Crystal & Method & Remark & Cd_Cu–V_Cu pair migration barrier along [1-10] [eV] & Cd_Cu–V_Cu pair migration barrier along [11-4] [eV] & Cd interstitial/interstitialcy migration energy, [1-10] direction [eV] \\
\hline
Cd diffusion along the Σ9 (221)[1-10] symmetric tilt grain boundary in fcc Cu & PBEsol & the same calculation in r2SCAN missed its lab check & 0.79 & 1.31 & 0.55 \\